At the hybrid DFT (HSE06) level, AlB4N5 (I-4) shows an E_f of -1.20 eV atom⁻¹.

According to PET-OMat-S (machine-learned potential), HfVPd10 (C2/m) has an E_f of -0.43 eV atom⁻¹.

According to RPA@PBEsol, VRuCu2 (P4/mmm) (remark: doubtful: it includes the strain energy of another functional's geometry) has an E_f of 0.02 eV atom⁻¹.

According to MS-PBEl, InAl2B2As5 (P1) (P1 order with 63% unlike pairs) (remark: doubtful: it includes the strain energy of another functional's geometry) has an E_f of -0.14 eV atom⁻¹.

At the SCAN+rVV10 level, SrZnSSe (R3m) shows an E_f of -1.38 eV atom⁻¹.

At the r2SCAN+SOC level, La3In4Ge2 (C2/m) shows an E_f of -0.70 eV atom⁻¹.

At the PET-OMAD-S (machine-learned potential) level, YHfPt2 (P4/mmm) shows an E_f of -1.09 eV atom⁻¹.

According to SevenNet-0 (machine-learned potential), Li2Ga2S3Te (C2) has an E_f of -0.91 eV atom⁻¹.

At the DFT (r2SCAN) level, RuCo5 (Cmmm) (remark: doubtful: it includes the strain energy of another functional's geometry) shows an E_f of 0.11 eV atom⁻¹.

In experiments on PbO2 (tetragonal, P42/mnm), the formation enthalpy is -277 kJ/mol. At the PBEsol+D3 level, PbO2 (C2/m) (remark: doubtful: it includes the strain energy of another functional's geometry) shows an E_f of -0.93 eV atom⁻¹.

According to TM, Sr3Pd (P6322) (remark: doubtful: it includes the strain energy of another functional's geometry) has an E_f of -0.22 eV atom⁻¹.

According to DFT (PBEsol), HgSnBi2 (Fm-3m) has an E_f of 0.06 eV atom⁻¹.

At the DFT (PBEsol) level, NaCu3Te2 (R-3m) (remark: doubtful: this method may have relaxed the cell to another structure than the given one) shows an E_f of -0.22 eV atom⁻¹.

At the RPA@r2SCAN level, RuPdSi4 (R-3m) shows an E_f of -0.18 eV atom⁻¹.

At the DFT (r2SCAN) level, Zr2PdMn3Al2 (P3m1) (spins ferromagnetic) shows an E_f of -0.33 eV atom⁻¹.

According to DFT (LDA), ScAgLi2 (Fm-3m) has an E_f of 0.00 eV atom⁻¹.